{"formula": "Mn4Bi3Sb", "sg": "P-6m2", "xc": "r2SCAN", "density [g/cm³]": 8.49, "energy above competing phases [meV/atom]": 3, "cohesive energy [eV/atom]": 2.88, "states at Fermi level [per eV per atom]": 0.38}
{"formula": "CoCrO3", "sg": "R3c", "xc": "PBE", "formation energy [eV per atom]": -1.49}
{"formula": "ScNi4P2", "sg": "P42/mnm", "xc": "r2SCAN", "net magnetic moment [μB per atom]": 0.00}
{"formula": "CaLa3As3", "sg": "R3c", "xc": "r2SCAN", "density [g/cm³]": 5.83, "energy above competing phases [meV/atom]": 72, "cohesive energy [eV/atom]": 4.72, "states at Fermi level [per eV per atom]": 0.75}
{"formula": "BaHgO2", "sg": "P63/mmc", "xc": "r2SCANh", "computed least direct gap [eV]": 4.07, "density [g/cm³]": 6.69, "energy above competing phases [meV/atom]": 38}
{"formula": "GeICl2", "sg": "C2/m", "xc": "rev-vdW-DF2", "density [g/cm³]": 3.15, "energy above competing phases [meV/atom]": 66}
{"formula": "Cu9O8", "sg": "P2/m", "xc": "r2SCAN", "remark": "the magnetic order is undecided", "net magnetic moment [μB per atom]": 0.00}
{"formula": "Nb6O13", "sg": "C2/m", "xc": "r2SCAN", "magnetisation [T]": 0.00, "size of the spin polarisation at Fermi level [%]": 0.0}
{"formula": "Rb3Au3Bi2", "sg": "R-3m", "xc": "r2SCAN", "formation energy [eV per atom]": -0.45}
{"formula": "RbPdPb", "sg": "F-43m", "xc": "r2SCAN", "volume [Å³ per atom]": 35.8}
{"formula": "Ba3ZnTa2O9", "sg": "Immm", "observed": "Ba3ZnTa2O9 (perovskite): density 7.92 g/cm³ (sintered ceramic, 1650 C, 2 h)", "xc": "r2SCANh", "computed least direct gap [eV]": 4.28, "computed band gap with spin-orbit coupling [eV]": 4.17, "density [g/cm³]": 7.95, "energy above competing phases [meV/atom]": 11}
{"formula": "LaRu2Si2N", "sg": "I4/mmm", "xc": "r2SCAN", "net magnetic moment [μB per atom]": 0.00}
{"formula": "PTeO3F3", "sg": "Cc", "xc": "r2SCAN", "electronic permittivity by r2SCAN": 2.60}
{"formula": "VS", "sg": "P63/mmc", "xc": "r2SCAN+rVV10", "net magnetic moment [μB per atom]": 0.00}
{"formula": "KNa2PO4", "sg": "I-42m", "xc": "r2SCAN", "density [g/cm³]": 2.70, "energy above competing phases [meV/atom]": -3, "cohesive energy [eV/atom]": 4.60}
{"formula": "LiTlS", "sg": "P4/nmm", "xc": "r2SCAN", "net magnetic moment [μB per atom]": 0.00}
{"formula": "Hf6O9N2", "sg": "P1", "xc": "PBE", "computed band gap [eV]": 3.45}
{"formula": "BPO4", "sg": "C2221", "xc": "HSE06", "formation energy [eV per atom]": -2.40}
{"formula": "K3FeBrF5", "sg": "P4/m", "case": "element: Fe", "xc": "r2SCAN+U+V", "mean U by linear response in r2SCAN [eV]": 3.98, "mean V to the ligands by linear response in r2SCAN [eV]": 0.75}
{"formula": "LuBiO3", "sg": "Pna21", "xc": "DD-RSH-CAM with spin-orbit coupling", "computed excess of the least direct gap over the band gap by DD-RSH-CAM [eV]": 0.13}
{"formula": "YIrGe", "sg": "Pnma", "xc": "r2SCAN", "density [g/cm³]": 10.49, "energy above competing phases [meV/atom]": -34, "cohesive energy [eV/atom]": 6.06, "states at Fermi level [per eV per atom]": 0.32}
{"formula": "Ba2CaGe2O7", "sg": "P-421m", "xc": "r2SCANh", "volume [Å³ per atom]": 17.6}
{"formula": "LiTl3Br6", "sg": "Fm-3m", "xc": "r2SCAN+rVV10", "formation energy [eV per atom]": -0.92}
{"formula": "Ba(OH)Cl·2H2O", "sg": "P4/nmm", "xc": "r2SCAN+rVV10", "volume [Å³ per atom]": 12.3}
{"formula": "BaPtSc2S6", "sg": "P-1", "xc": "r2SCAN+rVV10", "net magnetic moment [μB per atom]": 0.00}
{"formula": "Be3P2", "sg": "P42/nmc", "xc": "r2SCAN+rVV10", "net magnetic moment [μB per atom]": 0.00}
{"formula": "ordered Ag2Te0.5S0.5", "sg": "P21", "xc": "r2SCAN+rVV10", "volume [Å³ per atom]": 20.8}
{"formula": "Nd4O5Te", "sg": "I-4", "xc": "PBE", "formation energy [eV per atom]": -3.00}
{"formula": "Ti2NiAl3", "sg": "P63/mmc", "xc": "r2SCAN", "formation energy [eV per atom]": -0.54}
{"formula": "Mn", "sg": "P6/mmm", "xc": "PBE", "net magnetic moment [μB per atom]": 0.00}
{"formula": "TlFe3S3", "sg": "P-3", "xc": "r2SCAN+rVV10", "largest atomic moment [μB]": 3.06, "magnetisation [T]": 0.00, "lead of parallel spins over the best other order [meV per magnetic atom]": -186}
{"formula": "9R-BaRuO3", "sg": "R-3m", "xc": "PBE", "density [g/cm³]": 6.75, "energy above competing phases [meV/atom]": -22, "cohesive energy [eV/atom]": 5.41, "states at Fermi level [per eV per atom]": 0.28}